First-principles data

We ran hybrid DFT (HSE06) on titanium replacing hafnium in polar orthorhombic hafnium oxide (Pca21) (charge -1, spin 1/2, about C1 symmetry, nucleus: O with 1 Ti at 2.03 Å and 2 Hf at 2.10 Å, 2.03 Å from the atom with the most spin) (remark: the electron may be partly the host's own) and found that its principal component of A(¹⁷O) with the smallest absolute value is 0.16 MHz, its ¹⁷O principal hyperfine coupling constant (middle by magnitude) is 5.15 MHz, its ¹⁷O A-tensor eigenvalue of largest magnitude is 5.78 MHz and its core spin-polarisation contribution to A_iso(¹⁷O) is -0.15 MHz.
We ran DFT (r2SCAN) on an O atom (bonded to 3 In and 1 Zn; 3.29 Å from the defect) at an O vacancy (charge 0; the missing O was bonded to 3 In; nearest metals In at 1.8 Å, In at 1.9 Å, In at 2.2 Å, Zn at 3.4 Å and Zn at 3.5 Å) in amorphous indium zinc oxide with an atomic In:Zn ratio of 5:1 (remark: not checked against measurements; a learned potential made the glass; it may ionize in a larger cell; includes a lasting rearrangement of the glass; with the core hole its sign may differ) and found that its initial-state contribution to the O 1s binding energy shift from the average over O atoms in the defect-free film is 0.34 eV and its initial-state chemical shift of the O 1s XPS binding energy from the same atom's defect-free value is 0.05 eV.